Computed values

compound & system & method & remark & result \\
\hline
a 2-atom Mn cluster on monolayer 1T-PtSe2 & lowest flat-lying form & r2SCAN+rVV10 & the flat form isn't level & shortest Mn-Mn distance within the cluster 2.98 Å; shortest distance to a surface Se atom 2.44 Å; net Bader charge on the cluster 1.99 e; net Hirshfeld spin moment on the cluster 0.6 μB; adhesion energy against the free cluster frozen in this shape (positive if bound) 3.99 eV \\
a 2-atom Mn cluster on bare GaAs(110) & lowest flat-lying form & r2SCAN+rVV10 & - & shortest Mn-Mn distance within the cluster 2.73 Å; shortest distance to a surface Ga atom 2.50 Å; net Bader charge on the cluster 1.16 e; net Hirshfeld spin moment on the cluster 0.3 μB; adhesion energy against the free cluster frozen in this shape (positive if bound) 4.11 eV \\
a 3-atom Mn cluster on bare C54-TiSi2(001) & lowest flat-lying form & r2SCAN+rVV10 & the thin slab distorts; the surface is metastable, as it has a lower form & shortest Mn-Mn distance within the cluster 2.91 Å; shortest distance to a surface Si atom 2.42 Å; net Bader charge on the cluster 0.35 e; net Hirshfeld spin moment on the cluster 11.8 μB; adhesion energy against the free cluster frozen in this shape (positive if bound) 7.08 eV \\
3-atom manganese cluster on the bare (0001) face of β-Si3N4 & lowest flat-lying form & r2SCAN+rVV10 & the surface is metastable, as it has a lower form & shortest Mn-Mn distance within the cluster 2.60 Å; shortest distance to a surface N atom 1.91 Å; net Bader charge on the cluster 2.04 e; net Hirshfeld spin moment on the cluster 4.8 μB; adhesion energy against the free cluster frozen in this shape (positive if bound) 10.27 eV \\
a 6-atom Mn cluster on bare CoSi2(111), ending in a Si-Co-Si trilayer & lowest heaped or upright form & r2SCAN+rVV10 & - & shortest Mn-Mn distance within the cluster 2.60 Å; shortest distance to a surface Si atom 2.44 Å; net Bader charge on the cluster 2.44 e; net Hirshfeld spin moment on the cluster 2.8 μB; adhesion energy against the free cluster frozen in this shape (positive if bound) 15.29 eV \\
a 3-atom Mn cluster on monolayer MoTe2 & lowest flat-lying form & r2SCAN+rVV10 & its magnetic state differs between methods & shortest Mn-Mn distance within the cluster 2.81 Å; shortest distance to a surface Te atom 2.80 Å; net Bader charge on the cluster 0.95 e; net Hirshfeld spin moment on the cluster 14.1 μB; adhesion energy against the free cluster frozen in this shape (positive if bound) 2.29 eV \\
a 2-atom Mn cluster on bare TaC(100) & lowest flat-lying form & r2SCAN+rVV10 & - & shortest Mn-Mn distance within the cluster 2.68 Å; shortest distance to a surface C atom 1.99 Å; net Bader charge on the cluster 0.61 e; net Hirshfeld spin moment on the cluster 9.0 μB; adhesion energy against the free cluster frozen in this shape (positive if bound) 4.68 eV \\